DFT results

According to LDA, tetragonal Hf3Ga2 (P4/mbm, tetragonal) has an average DOS within approximately ±0.2 eV of the Fermi level of 1.059 states/eV per atom.
According to PBEsol, CoPt2Ni5 (I4/mmm) has an average DOS within approximately ±0.2 eV of the Fermi level of 1.381 states/eV per atom, a near-E_F spin polarization of -67.60 % and a highest spin magnetic moment among all atomic sites of 1.861 Bohr magnetons.
According to optB88-vdW, AuPbSb (F-43m) (on the lattice of AuSnSb) has an average DOS within approximately ±0.2 eV of the Fermi level of 0.302 states/eV per atom and a mean Fermi velocity ⟨v_F⟩ of 7.074 10⁵ m/s.
At the TASK level, tetragonal Hf2Rh3 (I4/mmm, tetragonal) shows an average DOS within approximately ±0.2 eV of the Fermi level of 0.533 states/eV per atom.
At the PBEsol level, monoclinic TaTiSi3C5 (Cm, monoclinic) shows an average DOS within approximately ±0.2 eV of the Fermi level of 0.185 states/eV per atom.
At the HSE12s level, Pt4Cu3Al (I4/mmm) shows an average DOS within approximately ±0.2 eV of the Fermi level of 0.268 states/eV per atom.
According to HSE06, Mo5Ag3Ni2 (Cm) (at 10 GPa) has an average DOS within approximately ±0.2 eV of the Fermi level of 0.466 states/eV per atom.
According to PBEsol, tetragonal Pd7In (I4/mmm, tetragonal) (-4.5% uniaxial strain along [001], other dimensions held) has an average DOS within approximately ±0.2 eV of the Fermi level of 1.208 states/eV per atom and a uniaxial stress (tension positive) of -11.83 GPa.
According to r2SCAN, monoclinic MgZn2 (C2/c, monoclinic) (+1.5% biaxial strain in the (001) plane, other dimensions held) has an average DOS within approximately ±0.2 eV of the Fermi level of 0.253 states/eV per atom.
At the r2SCAN level, orthorhombic ReFe2Si3 (Cmmm, orthorhombic) (on the lattice of MnFe2Si3) shows an average DOS within approximately ±0.2 eV of the Fermi level of 0.423 states/eV per atom, a near-E_F spin polarization of -27.27 % and a highest spin magnetic moment among all atomic sites of 1.946 Bohr magnetons.
At the TASK level, Pu (Fddd) (+3.6% biaxial strain in the (010) plane) shows an average DOS within approximately ±0.2 eV of the Fermi level of 2.011 states/eV per atom and a mean Fermi velocity ⟨v_F⟩ of 2.535 10⁵ m/s.
According to PBEsol, tetragonal BaPtN (P4_2/mmc, tetragonal) (+6.75% shear strain between [100] and [001]) has an average DOS within approximately ±0.2 eV of the Fermi level of 0.284 states/eV per atom, a strain energy of 9.775 meV/atom and a shear stress of 2.280 GPa.
At the PBEsol level, hexagonal Ti6IrS2 (P-62m, hexagonal) shows an average DOS within approximately ±0.2 eV of the Fermi level of 0.605 states/eV per atom.
According to PBEsol, tetragonal LaCdIn5 (P4/mmm, tetragonal) (remark: doubtful) has an average DOS within approximately ±0.2 eV of the Fermi level of 0.373 states/eV per atom and an elastic constant C33 of 83.89 GPa.
At the BEEF-vdW level, tetragonal CaNi2AlIn (I-4m2, tetragonal) shows an average DOS within approximately ±0.2 eV of the Fermi level of 0.622 states/eV per atom.
At the r2SCAN level, monoclinic Rh5Ge (C2/m, monoclinic) (at 3 GPa) shows an average DOS within approximately ±0.2 eV of the Fermi level of 1.098 states/eV per atom.
At the rev-vdW-DF2 level, orthorhombic NdS3 (Cmcm, orthorhombic) shows an average DOS within approximately ±0.2 eV of the Fermi level of 0.669 states/eV per atom, a near-E_F spin polarization of 73.51 % and a highest spin magnetic moment among all atomic sites of 2.807 Bohr magnetons.
At the BLYP level, orthorhombic Hf3SiC (Cmcm, orthorhombic) (-2.4% biaxial strain in the (001) plane) shows an average DOS within approximately ±0.2 eV of the Fermi level of 0.555 states/eV per atom.
According to LDA, cubic Ni3Sn (Fm-3m, cubic) has an average DOS within approximately ±0.2 eV of the Fermi level of 0.703 states/eV per atom and a mean Fermi velocity ⟨v_F⟩ of 4.635 10⁵ m/s.
According to r2SCAN+D3(BJ), monoclinic Hf2TaS4Se2 (Cm, monoclinic) (on the lattice of Hf2VS4Se2) has an average DOS within approximately ±0.2 eV of the Fermi level of 0.289 states/eV per atom.
According to LDA, cubic Pd7Pb (Fm-3m, cubic) (at 6 GPa) has an average DOS within approximately ±0.2 eV of the Fermi level of 1.260 states/eV per atom.
At the PBEsol level, Co5Si (P-3m1) shows an average DOS within approximately ±0.2 eV of the Fermi level of 1.355 states/eV per atom, a near-E_F spin polarization of -64.93 % and a highest spin magnetic moment among all atomic sites of 1.590 Bohr magnetons.
According to r2SCAN, cubic AuZn5 (F-43m, cubic) has an average DOS within approximately ±0.2 eV of the Fermi level of 0.316 states/eV per atom and a relative total energy (Cmmm phase taken as zero) of 66.82 meV/atom.
According to WC, Ca5Au4Tl (P4/mmm) has an average DOS within approximately ±0.2 eV of the Fermi level of 0.654 states/eV per atom.
According to BEEF-vdW, triclinic Cd2Ga2Sn3 (P-1, triclinic) has an average DOS within approximately ±0.2 eV of the Fermi level of 0.393 states/eV per atom.
At the r2SCAN level, trigonal NaIn2LaP2 (P-3m1, trigonal) (on the lattice of NaLi2LaP2) shows an average DOS within approximately ±0.2 eV of the Fermi level of 0.353 states/eV per atom.
At the PBEsol level, tetragonal Y4Au3Zn (P4/mmm, tetragonal) (-3% biaxial strain in the (001) plane, other dimensions held) shows an average DOS within approximately ±0.2 eV of the Fermi level of 0.664 states/eV per atom, a strain energy of 25.73 meV/atom and a mean biaxial stress (tension positive) of -6.604 GPa.
At the r2SCAN+D3(BJ) level, monoclinic In2STe2 (P2/m, monoclinic) shows an average DOS within approximately ±0.2 eV of the Fermi level of 0.304 states/eV per atom.
According to BEEF-vdW, RuPt4NiGe4 (Amm2) has an average DOS within approximately ±0.2 eV of the Fermi level of 0.525 states/eV per atom.
At the r2SCAN level, monoclinic Co2Ag3Al2 (C2/m, monoclinic) shows an average DOS within approximately ±0.2 eV of the Fermi level of 0.538 states/eV per atom.
According to r2SCAN, tetragonal V5Se4 (I4/m, tetragonal) has an average DOS within approximately ±0.2 eV of the Fermi level of 0.702 states/eV per atom, a Hill shear modulus of 65.28 GPa, a VRH Young's modulus of 163.6 GPa, an elastic constant C11 of 185.5 GPa, an elastic constant C12 of 103.5 GPa and an elastic constant C13 of 66.27 GPa.
According to HSE06, tetragonal V3WC4 (P4/mmm, tetragonal) has an average DOS within approximately ±0.2 eV of the Fermi level of 0.423 states/eV per atom, an elastic constant C11 of 691.8 GPa, an elastic constant C12 of 237.5 GPa, an elastic constant C13 of 159.2 GPa and an elastic constant C44 of 216.4 GPa.